rVV10 gives monoclinic BiSbS2Te (Cm, no. 8) a mass per unit volume of 6.039 g/cc, a mean NN distance of 2.876 Å, a lattice constant a of 19.29 Å, a unit cell dimension b of 4.160 Å, a c-axis lattice parameter of 7.219 Å and a conventional unit cell angle β of 97.16 degrees.

LDA predicts that rhombohedral CdPtH6 (R-3, no. 148) (remark: doubtful: it includes the strain energy of another functional's geometry) has a formation energy from the elements of -0.05 eV/atom.

PBEsol predicts that monoclinic SnTiS2Se2 (C2, no. 5) has a formation energy from the elements of -0.59 eV/atom.

r²SCAN predicts that orthorhombic BaCu2HfS4 (I222, no. 23) (-1.2% uniaxial strain along [100]) has a lattice constant a of 6.077 Å, a unit cell dimension b of 7.559 Å, a c-axis lattice parameter of 8.353 Å, a mass per unit volume of 4.944 g/cc, a mean NN distance of 2.343 Å and a minimum first-shell distance around Hf of 2.402 Å.

SevenNet-l3i5 (machine-learned potential) predicts that orthorhombic C2A (Fmmm, no. 69) has a bulk modulus of 126 GPa.

HISS+SOC gives HgAl2PbBr4 (C2/m) a computed band-gap energy of 0.00 eV.

PET-OMat-S (machine-learned potential) gives tetragonal SrCa3Ru4P4 (I4mm, no. 107) a formation energy from the elements of -0.85 eV/atom.

PBEsol predicts that cubic Hf3TaO (Pm-3m, no. 221) has a formation energy from the elements of -1.04 eV/atom.